Q: What does r2SCAN meta-GGA give for Al6PtRu5 (space group Immm, no. 71)?
A: The ruthenium 4d occupation number per atom is 7.6, the DOS-weighted average of E − EF over occupied Ru 4d states is -2.08 eV, the platinum 5d occupation number per atom is 9.0, the DOS-weighted average of E − EF over occupied Pt 5d states is -4.12 eV, the aluminum 3p occupation number per atom is 2.0 and the DOS-weighted average of E − EF over occupied Al 3p states is -3.87 eV.

Q: What does r2SCAN+rVV10 give for MnPdTe2 (space group R3m)?
A: The manganese 3d occupation number per atom is 5.5, the DOS-weighted average of E − EF over occupied Mn 3d states is -3.29 eV, the palladium 4d occupation number per atom is 9.3, the DOS-weighted average of E − EF over occupied Pd 4d states is -3.15 eV, the tellurium 5s occupation number per atom is 1.9 and the DOS-weighted average of E − EF over occupied Te 5s states is -11.49 eV.

Task: estimate the r2SCAN+rVV10 result for C20H14O2S2 (space group C2/c, no. 15).
Answer: carbon 2p occupation number per atom 2.8, DOS-weighted average of E − E_VBM over occupied C 2p states -4.98 eV, hydrogen 1s occupation number per atom 0.7, DOS-weighted average of E − E_VBM over occupied H 1s states -5.52 eV, oxygen 2p occupation number per atom 4.6 and DOS-weighted average of E − E_VBM over occupied O 2p states -3.44 eV

Q: What does r2SCAN meta-GGA give for AgPtZr (space group I4mm, no. 107)?
A: The zirconium 4d occupation number per atom is 3.0, the DOS-weighted average of E − EF over occupied Zr 4d states is -2.94 eV, the platinum 5d occupation number per atom is 9.0, the DOS-weighted average of E − EF over occupied Pt 5d states is -3.58 eV, the silver 4d occupation number per atom is 9.7 and the DOS-weighted average of E − EF over occupied Ag 4d states is -5.53 eV.

Q: What does r2SCAN+U give for Fe2O24P6SbTi3 (space group P1, no. 1)?
A: The antimony 5p occupation number per atom is 1.3, the DOS-weighted average of E − E_VBM over occupied Sb 5p states is -6.44 eV, the phosphorus 3p occupation number per atom is 1.0, the DOS-weighted average of E − E_VBM over occupied P 3p states is -7.35 eV, the oxygen 2p occupation number per atom is 5.0 and the DOS-weighted average of E − E_VBM over occupied O 2p states is -5.14 eV.

Task: estimate the r2SCAN meta-GGA result for GaLa5Zn2 (space group I4/mcm, no. 140).
Answer: lanthanum 5d occupation number per atom 2.3, DOS-weighted average of E − EF over occupied La 5d states -1.19 eV, lanthanum 4f occupation number per atom 0.1, DOS-weighted average of E − EF over occupied La 4f states -0.73 eV, zinc 3d occupation number per atom 9.9 and DOS-weighted average of E − EF over occupied Zn 3d states -7.08 eV

Q: What does r2SCAN+rVV10 give for Hg2I6In2Pa (space group C2/m, no. 12)?
A: The protactinium 5f occupation number per atom is 1.8, the DOS-weighted average of E − E_VBM over occupied Pa 5f states is -0.85 eV, the iodine 5p occupation number per atom is 5.2 and the DOS-weighted average of E − E_VBM over occupied I 5p states is -2.85 eV.

Task: estimate the r2SCAN+rVV10 result for C13H11FeN2O9 (space group P-1, no. 2).
Answer: nitrogen 2p occupation number per atom 3.1, DOS-weighted average of E − E_VBM over occupied N 2p states -5.78 eV, hydrogen 1s occupation number per atom 0.6, DOS-weighted average of E − E_VBM over occupied H 1s states -6.21 eV, iron 3d occupation number per atom 5.8 and DOS-weighted average of E − E_VBM over occupied Fe 3d states -3.94 eV

Task: estimate the r2SCAN meta-GGA result for wurtzite-stannite Cu2MgSe4Si.
Answer: copper 3d occupation number per atom 9.8, DOS-weighted average of E − E_VBM over occupied Cu 3d states -1.71 eV, silicon 3p occupation number per atom 2.3, selenium 4p occupation number per atom 4.8 and DOS-weighted average of E − E_VBM over occupied Se 4p states -3.75 eV

Q: What does r2SCAN+rVV10 give for Cs2Se6U2Zr (space group C2/m, no. 12)?
A: The selenium 4p occupation number per atom is 4.7 and the DOS-weighted average of E − EF over occupied Se 4p states is -3.44 eV.

Q: What does r2SCAN+rVV10 give for CsErGeSe3 (space group P21/m)?
A: The selenium 4p occupation number per atom is 4.7 and the DOS-weighted average of E − E_VBM over occupied Se 4p states is -2.22 eV.

Task: estimate the r2SCAN meta-GGA result for F8PaRb3 (space group I4/mmm, no. 139).
Answer: rubidium 4p occupation number per atom 6.0, DOS-weighted average of E − E_VBM over occupied Rb 4p states -6.51 eV, protactinium 6d occupation number per atom 1.3, DOS-weighted average of E − E_VBM over occupied Pa 6d states -2.36 eV, protactinium 5f occupation number per atom 1.3 and DOS-weighted average of E − E_VBM over occupied Pa 5f states -1.33 eV

Task: estimate the r2SCAN+U result for Na3Ce2(CO3)4F (space group P63/mmc).
Answer: oxygen 2p occupation number per atom 4.7, DOS-weighted average of E − E_VBM over occupied O 2p states -5.12 eV, fluorine 2p occupation number per atom 5.6 and DOS-weighted average of E − E_VBM over occupied F 2p states -5.19 eV

Q: What does r2SCAN+rVV10 give for Ag2Cd2Cl7Rb (space group I4/mmm, no. 139)?
A: The chlorine 3p occupation number per atom is 5.7 and the DOS-weighted average of E − E_VBM over occupied Cl 3p states is -3.21 eV.

Task: estimate the r2SCAN+rVV10 result for C8H6Br2N2S (space group Pca21).
Answer: sulfur 3p occupation number per atom 3.5, DOS-weighted average of E − E_VBM over occupied S 3p states -3.63 eV, bromine 4p occupation number per atom 5.1 and DOS-weighted average of E − E_VBM over occupied Br 4p states -2.00 eV

Task: estimate the r2SCAN meta-GGA result for Ti3NbIn2 (space group P-3m1).
Answer: indium 5p occupation number per atom 2.6 and DOS-weighted average of E − EF over occupied In 5p states -2.34 eV

Task: estimate the r2SCAN meta-GGA result for Mg4Sn3 (space group Immm, no. 71).
Answer: tin 5s occupation number per atom 1.8, DOS-weighted average of E − EF over occupied Sn 5s states -7.25 eV, tin 5p occupation number per atom 3.5 and DOS-weighted average of E − EF over occupied Sn 5p states -2.98 eV

Q: What does r2SCAN meta-GGA give for BiNi8Sc3 (space group P3m1, no. 156)?
A: The bismuth 6p occupation number per atom is 3.7 and the DOS-weighted average of E − EF over occupied Bi 6p states is -4.50 eV.

Task: estimate the r2SCAN meta-GGA result for B4NbTa2Zr (space group Pmm2, no. 25).
Answer: boron 2p occupation number per atom 2.5 and DOS-weighted average of E − EF over occupied B 2p states -4.02 eV

Q: What does r2SCAN meta-GGA give for BaLuN7Si4 (space group P63mc, no. 186)?
A: The barium 5p occupation number per atom is 5.9, the DOS-weighted average of E − E_VBM over occupied Ba 5p states is -11.28 eV, the lutetium 5d occupation number per atom is 1.4, the DOS-weighted average of E − E_VBM over occupied Lu 5d states is -3.18 eV, the lutetium 4f occupation number per atom is 14 and the DOS-weighted average of E − E_VBM over occupied Lu 4f states is -2.46 eV.

Q: What does r2SCAN meta-GGA give for Au4La3Si2 (space group C2/m, no. 12)?
A: The lanthanum 5d occupation number per atom is 2.1, the DOS-weighted average of E − EF over occupied La 5d states is -2.81 eV, the lanthanum 4f occupation number per atom is 0.2, the DOS-weighted average of E − EF over occupied La 4f states is -2.04 eV, the gold 5d occupation number per atom is 9.5 and the DOS-weighted average of E − EF over occupied Au 5d states is -5.10 eV.

Task: estimate the r2SCAN meta-GGA result for Gd2MgTiO6 (space group P21/c).
Answer: gadolinium 5d occupation number per atom 1.2, DOS-weighted average of E − E_VBM over occupied Gd 5d states -2.45 eV, gadolinium 4f occupation number per atom 7.1, DOS-weighted average of E − E_VBM over occupied Gd 4f states -2.17 eV, titanium 3d occupation number per atom 1.9 and DOS-weighted average of E − E_VBM over occupied Ti 3d states -2.87 eV

Q: What does r2SCAN meta-GGA give for TiVGaC (space group P-6m2)?
A: The titanium 3d occupation number per atom is 2.8, the DOS-weighted average of E − EF over occupied Ti 3d states is -2.59 eV, the vanadium 3d occupation number per atom is 3.9, the DOS-weighted average of E − EF over occupied V 3d states is -2.58 eV, the gallium 4s occupation number per atom is 1.2 and the DOS-weighted average of E − EF over occupied Ga 4s states is -6.31 eV.

Q: What does r2SCAN meta-GGA give for type-I clathrate Si (space group Pm-3n)?
A: The silicon 3p occupation number per atom is 2.8 and the DOS-weighted average of E − E_VBM over occupied Si 3p states is -2.90 eV.

Q: What does r2SCAN meta-GGA give for Au2GaPd3 (space group Cmmm, no. 65)?
A: The gallium 4p occupation number per atom is 2.1 and the DOS-weighted average of E − EF over occupied Ga 4p states is -4.27 eV.

Q: What does r2SCAN meta-GGA give for Al4HfY (space group F-43m, no. 216)?
A: The yttrium 4d occupation number per atom is 2.3, the DOS-weighted average of E − EF over occupied Y 4d states is -2.12 eV, the hafnium 5d occupation number per atom is 3.1, the DOS-weighted average of E − EF over occupied Hf 5d states is -1.73 eV, the aluminum 3p occupation number per atom is 2.3 and the DOS-weighted average of E − EF over occupied Al 3p states is -3.54 eV.

Task: estimate the r2SCAN meta-GGA result for O5PaPbV (space group C2/c, no. 15).
Answer: protactinium 5f occupation number per atom 1.5, DOS-weighted average of E − E_VBM over occupied Pa 5f states -4.48 eV, vanadium 3d occupation number per atom 3.2, DOS-weighted average of E − E_VBM over occupied V 3d states -2.87 eV, oxygen 2p occupation number per atom 4.8 and DOS-weighted average of E − E_VBM over occupied O 2p states -4.87 eV

Task: estimate the r2SCAN+rVV10 result for C7H19Cl2N3OPtS (space group Cc, no. 9).
Answer: chlorine 3p occupation number per atom 5.5 and DOS-weighted average of E − E_VBM over occupied Cl 3p states -2.14 eV

Q: What does r2SCAN+rVV10 give for AgI3Te (space group P1, no. 1)?
A: The iodine 5p occupation number per atom is 5.2 and the DOS-weighted average of E − E_VBM over occupied I 5p states is -2.15 eV.

Q: What does r2SCAN meta-GGA give for AsLa2Pd2Sb (space group P-6m2, no. 187)?
A: The lanthanum 5d occupation number per atom is 1.9, the DOS-weighted average of E − EF over occupied La 5d states is -3.12 eV, the lanthanum 4f occupation number per atom is 0.2, the DOS-weighted average of E − EF over occupied La 4f states is -2.26 eV, the palladium 4d occupation number per atom is 9.3 and the DOS-weighted average of E − EF over occupied Pd 4d states is -3.59 eV.

Task: estimate the r2SCAN meta-GGA result for Al3RhRu2Sc3 (space group P-62m, no. 189).
Answer: aluminum 3p occupation number per atom 2.2 and DOS-weighted average of E − EF over occupied Al 3p states -3.27 eV

Task: estimate the r2SCAN meta-GGA result for Ti3Co4Ga (space group R-3m).
Answer: titanium 3d occupation number per atom 2.9, DOS-weighted average of E − EF over occupied Ti 3d states -2.38 eV, cobalt 3d occupation number per atom 7.8, DOS-weighted average of E − EF over occupied Co 3d states -2.35 eV, gallium 4s occupation number per atom 1.2 and DOS-weighted average of E − EF over occupied Ga 4s states -7.53 eV